## the second transition state in the aqueous cleavage of the B-O bond of B(OH)2-OSi(OH)3 (a cluster model of borosilicate glass) by HF, no further explicit waters, etchant at 1 mol/L, associative path; at this point: H transfer
B3LYP-D4/C-PCM results
interatomic distance r(B-O) for the bond to the departing group: 1.510 Å
imaginary frequency magnitude: 32 cm⁻¹

## associated product pair Co(acac)Cl + BCl2OC(CH3)(CHC(CH3)(O)) of the gas-phase ligand exchange between Co(acac)2 and BCl3, quartet; acac: acetylacetonate
ωB97X-D3(BJ) results
B–O separation for the bond created by the reaction: 1.47 Å
Mayer bond order of the B–O bond formed in the reaction: 1.96